Crystal	Symmetry	Case	Theory	Remark	Fermi level above E_V at which the stable charge state changes between 0 and -1, for a hydrostatic volume change of -1.5% [eV]	Fermi level above E_V at which the stable charge state changes between 0 and -1, for a hydrostatic volume change of +1.5% [eV]	CTL (0/-1) referenced to the valence band edge, -2% in-plane biaxial strain on (001) [eV]	CTL (0/-1) referenced to the valence band edge, +2% in-plane biaxial strain on (001) [eV]	CTL (0/-1) from the valence band edge at -1% strain, [100] uniaxial loading, most favourable orientation [eV]	CTL (0/-1) from the valence band edge at +1% strain, [100] uniaxial loading, most favourable orientation [eV]
α-Al2O3	R-3c	Cl on O's site next to Ge on Al's site, in its lowest form at each charge	hybrid DFT (HSE06)	the supercell may bias an open shell's anisotropy; not checked against measurements	7.093	6.931	7.140	6.647	7.027	6.938